We ran r2SCAN+rVV10 on BuSH adsorbed on bare α-MoO3(010) (molecular adsorption, coverage 0.77 nm⁻²) (remark: the gap nearly closes, so it's sensitive to the cell and method) and found that its shortest non-bonded adsorbate S to surface O distance is 3.17 Å.